Computed values

| compound | space group | case | theory | remark | result |
|---|---|---|---|---|---|
| wurtzite AlN with Ca on 8.33% of the cation sites and Si on 8.33% of the cation sites | - | (0001) film at +2% biaxial strain, one quasi-random Al40Ca4Si4N48 cell, lowest unconstrained path found for polarization reversal in 48 formula units | HSE06 on r2SCAN+rVV10 geometries | - | computed bandgap energy (at the transition state) 4.06 eV |
| La-doped, O-deficient tetragonal Hf0.5Zr0.5O2 (P42/nmc) with La on 6.25% of cation sites and compensating vacancies on 1.56% of O sites | - | stress-free, one quasi-random Hf15Zr15La2O63 cell | LDA | not checked against measurements | computed bandgap energy (counting any defect levels) 3.96 eV |
| monoclinic CuF2 | No. 14 | - | r2SCAN+rVV10//rev-vdW-DF2 | open d shells are described poorly without a U; on a k-mesh that can miss the band edges | computed bandgap energy 1.46 eV |
| Y/Nb co-doped tetragonal ZrO2 (P42/nmc) with 12.5% Y and 12.5% Nb on the cation sites | - | stress-free, one quasi-random Zr24Y4Nb4O64 cell | HSE06 on r2SCAN+rVV10 geometries | not checked against measurements | computed bandgap energy (counting any defect levels) 4.85 eV |
| rutile TiO2 with 1 Ti replaced by Y and 1 O by Cl in a supercell of 8 formula units | - | lowest arrangement found, stress-free, space group Cm | LDA | not checked against measurements | computed bandgap energy 2.14 eV |
| wurtzite-type Al0.75Sc0.25N with gallium substituted on 16.7% of the cation sites | - | (0001) film at -3% biaxial strain, one quasi-random Al28Sc12Ga8N48 cell | r2SCAN | the same calculation in HSE06 missed its lab check | computed bandgap energy (counting any defect levels) 3.96 eV |
| wurtzite GaN with Gd on 8.33% of the cation sites | - | (0001) film at +2% biaxial strain, one quasi-random Ga44Gd4N48 cell | LDA | the same calculation in HSE06 missed its lab check; 4f levels left out | computed bandgap energy (counting any defect levels) 1.81 eV |
| Al-doped zinc-blende Ga0.75Sc0.25N (50% of cations replaced) | - | stress-free, one quasi-random Al24Sc12Ga12N48 cell | HSE06 on r2SCAN+rVV10 geometries | this method missed its lab check | computed bandgap energy (counting any defect levels) 4.13 eV |
| 3-layer stack of H-MoTe2 in AbA BcB AbA stacking | - | sites lettered from the bottom, anions in capitals | HSE06 on r2SCAN+rVV10 geometries | not checked against measurements | computed bandgap energy 1.43 eV |
| layered hexagonal AlN alloyed with Zn and V (25% and 12.5% of the cation sublattice, respectively), flat layers imposed | - | stress-free, one quasi-random Al30Zn12V6N48 cell | HSE06 on r2SCAN+rVV10 geometries | this method missed its lab check | computed bandgap energy (counting any defect levels) 1.02 eV |
| layered hexagonal AlN alloyed with Mg and Si (4.17% and 4.17% of the cation sublattice, respectively), flat layers imposed | - | stress-free, one quasi-random Al44Mg2Si2N48 cell | r2SCAN | the same calculation in HSE06 missed its lab check | computed bandgap energy (counting any defect levels) 3.85 eV |
| GaSe-like AlTe monolayer supported by a monolayer of polar α-phase In2Se3 | - | 1×1 on 1×1 cells, the polar layer strained to fit, the polar layer's dipole away from GaSe-type AlTe, which lies on its sixfold side | optB86b-vdW | not checked against measurements | computed bandgap energy 0.23 eV |
| SrTiO3 perovskite (2 Ga_Ti + 1 O vacancy per 4 f.u.) | - | lowest arrangement found, stress-free, space group Amm2 | LDA | not checked against measurements; its symmetry isn't settled | computed bandgap energy 2.95 eV |
| calcium- and titanium-codoped wurtzite GaN, with 16.7% and 16.7% of cation sites occupied, respectively | - | (0001) film at 0% biaxial strain, one quasi-random Ga32Ca8Ti8N48 cell | r2SCAN+rVV10 | the same calculation in HSE06 missed its lab check | computed bandgap energy (counting any defect levels) 1.74 eV |
| wurtzite-type Al0.67Sc0.33N with boron substituted on 8.33% of the cation sites | - | stress-free, one quasi-random Al28Sc16B4N48 cell, lowest unconstrained path found for polarization reversal in 48 formula units | HSE06 on r2SCAN+rVV10 geometries | - | computed bandgap energy (at the transition state) 3.69 eV |
| polar orthorhombic (Pca21) ZrO2 with Ba on 3.12% of the cation sites and compensating vacancies on 1.56% of the O sites | - | (001) film at +2% biaxial strain, one quasi-random Zr31BaO63 cell, uniform polarization reversal with oxygen crossing the cation planes, through Pbcm | HSE06 on r2SCAN+rVV10 geometries | - | computed bandgap energy (at the transition state) 4.53 eV |